Calculated properties

1. Sc6PtCu5 in Cmmm, (010) surface, 6.8 Å film: PBEsol surface energy σ 1.50 J m-2